Calculated properties

We ran ωB97M-V//ωB97X-D3(BJ) on gaseous CoCl2(NH2)⁺ (sextet, cation of: amidodichlorocobalt) (remark: the quartet is spin-contaminated, so the true gap may differ much) and found that its change in electronic energy from sextet to quartet is 0.34 eV.
When wz-AlN:Mg,Sn with 25% Mg and 25% Sn as percentages of all cation sites (stress-free, one quasi-random Al24Mg12Sn12N48 cell) is calculated with DFT-r2SCAN (remark: the same calculation in r2SCAN+rVV10 missed its lab check), the ε∞ perpendicular to c is 4.99 and the optical dielectric constant along the c-axis is 5.22.
When cyclo[CH2CH2CH2CH2CH2CH2CHCH] on the Al termination of θ-CuAl2(001) is calculated with r2SCAN+rVV10//rev-vdW-DF2 (remark: the same calculation in rev-vdW-DF2 missed its lab check on binding energies), the adsorption free energy in the harmonic approximation at 200 °C and 10 Pa is -0.01 eV, the adsorption free energy in the harmonic approximation at 300 °C and 10 Pa is 0.27 eV and the adsorption free energy in the harmonic approximation at 400 °C and 10 Pa is 0.56 eV.
We ran CCSD(T)//ωB97X-D3(BJ) on the NH3⁺ + YCl3 + 2e⁻ fragmentation channel of gas-phase YCl3(NH3) under electron impact (remark: not checked against measurements) and found that its thermochemical threshold at 0 K is 11.63 eV.